Simulation summary

Within PET-MAD-S 1.6 (machine-learned potential), Ba2Cu3S5 (space group Cmmm) (+3% biaxial strain in (001), no Poisson relaxation) (remark: without LO-TO splitting) is found to have a maximum zone-center phonon frequency (no LO-TO splitting) of 337 cm^-1.